First-principles data

Task: estimate the DD-r²SCAN result for O on N's site next to a vacancy of N in wurtzite GaN (space group P63mc) (in its lowest form at each charge) (remark: not checked against measurements).
Answer: lowest principal value of the elastic dipole (positive if it expands the crystal) (charge +1, Fermi level at the valence band top) -5.4 eV, middle principal value of the elastic dipole (positive if it expands the crystal) (charge +1, Fermi level at the valence band top) -4.0 eV and highest principal value of the elastic dipole (positive if it expands the crystal) (charge +1, Fermi level at the valence band top) 4.9 eV

Task: estimate the r2SCAN result for the O-O pair (Oᵢ–Oᵢ) in diamond-cubic germanium (space group #227) (minimum-energy configuration at every charge state).
Answer: lowest principal value of the elastic dipole (positive if it expands the crystal) (charge 0) 5.3 eV, middle principal value of the elastic dipole (positive if it expands the crystal) (charge 0) 9.8 eV and highest principal value of the elastic dipole (positive if it expands the crystal) (charge 0) 14.7 eV

Task: estimate the r2SCAN result for Li on Zn's site next to a vacancy of O in wurtzite ZnO (space group P63mc) (in its lowest form at each charge) (remark: not checked against measurements).
Answer: lowest principal value of the elastic dipole (positive if it expands the crystal) (charge +1, Fermi level at the valence band top) 6.1 eV, middle principal value of the elastic dipole (positive if it expands the crystal) (charge +1, Fermi level at the valence band top) 7.9 eV and highest principal value of the elastic dipole (positive if it expands the crystal) (charge +1, Fermi level at the valence band top) 8.8 eV

Task: estimate the HSE06 result for a Ta atom occupying a Hf lattice site in o-hafnia (space group #29) (minimum-energy configuration at every charge state) (remark: the supercell may bias an open shell's anisotropy; not checked against measurements).
Answer: lowest principal value of the elastic dipole (positive if it expands the crystal) (charge -1, Fermi level at the valence band top) -1.1 eV, middle principal value of the elastic dipole (positive if it expands the crystal) (charge -1, Fermi level at the valence band top) 2.8 eV and highest principal value of the elastic dipole (positive if it expands the crystal) (charge -1, Fermi level at the valence band top) 4.6 eV

Q: What does HSEsol give for Y on Al's site in wurtzite AlN (space group P63mc) (in its lowest form at each charge) (remark: not checked against measurements)?
A: The lowest principal value of the elastic dipole (positive if it expands the crystal) (charge 0) is 13.0 eV, the middle principal value of the elastic dipole (positive if it expands the crystal) (charge 0) is 18.4 eV and the highest principal value of the elastic dipole (positive if it expands the crystal) (charge 0) is 18.4 eV.

Q: What does r2SCAN give for a Ti atom occupying a Ni lattice site in B31 nickel monosilicide (remark: not checked against measurements)?
A: The lowest principal value of the elastic dipole (positive if it expands the crystal) is 9.1 eV, the middle principal value of the elastic dipole (positive if it expands the crystal) is 9.5 eV and the highest principal value of the elastic dipole (positive if it expands the crystal) is 11.8 eV.

Q: What does HSE06 give for B on Si's site next to interstitial F in 4H-SiC (space group P63mc) (in its lowest form at each charge) (remark: not checked against measurements)?
A: The lowest principal value of the elastic dipole (positive if it expands the crystal) (charge 0) is -6.3 eV, the middle principal value of the elastic dipole (positive if it expands the crystal) (charge 0) is -4.3 eV and the highest principal value of the elastic dipole (positive if it expands the crystal) (charge 0) is 27.3 eV.

Task: estimate the r2SCAN result for the Pt interstitial in beta-gallium(III) oxide (lowest-energy structure on the migration pathway) (remark: a rival form or path lies close; not checked against measurements).
Answer: lowest principal value of the elastic dipole (positive if it expands the crystal) (charge +2, Fermi level at the valence band top) 10.1 eV, middle principal value of the elastic dipole (positive if it expands the crystal) (charge +2, Fermi level at the valence band top) 23.1 eV and highest principal value of the elastic dipole (positive if it expands the crystal) (charge +2, Fermi level at the valence band top) 30.7 eV

Q: What does DD-r²SCAN give for a Co atom occupying an Al lattice site in cubic aluminum arsenide (minimum-energy configuration at every charge state) (remark: not checked against measurements)?
A: The lowest principal value of the elastic dipole (positive if it expands the crystal) (charge 0) is -5.3 eV, the middle principal value of the elastic dipole (positive if it expands the crystal) (charge 0) is 1.0 eV and the highest principal value of the elastic dipole (positive if it expands the crystal) (charge 0) is 1.0 eV.

Task: estimate the r2SCAN result for the Cl interstitial in α-aluminum oxide (lowest-energy structure on the migration pathway) (remark: a rival form or path lies close; not checked against measurements).
Answer: lowest principal value of the elastic dipole (positive if it expands the crystal) (charge +1, Fermi level at the valence band top) 22.8 eV, middle principal value of the elastic dipole (positive if it expands the crystal) (charge +1, Fermi level at the valence band top) 37.8 eV and highest principal value of the elastic dipole (positive if it expands the crystal) (charge +1, Fermi level at the valence band top) 43.1 eV

Task: estimate the r2SCAN result for a Pd atom occupying a Cu lattice site in khatyrkite (copper dialuminide) (remark: not checked against measurements).
Answer: lowest principal value of the elastic dipole (positive if it expands the crystal) 3.1 eV, middle principal value of the elastic dipole (positive if it expands the crystal) 3.1 eV and highest principal value of the elastic dipole (positive if it expands the crystal) 4.3 eV

Task: estimate the HSEsol result for Si on Ga's site next to interstitial O in InGaZnO4 (space group P2/m) (with its cations ordered, in its lowest form at each charge) (remark: not checked against measurements).
Answer: lowest principal value of the elastic dipole (positive if it expands the crystal) (charge -1, Fermi level at the valence band top) -3.9 eV, middle principal value of the elastic dipole (positive if it expands the crystal) (charge -1, Fermi level at the valence band top) 5.3 eV and highest principal value of the elastic dipole (positive if it expands the crystal) (charge -1, Fermi level at the valence band top) 10.4 eV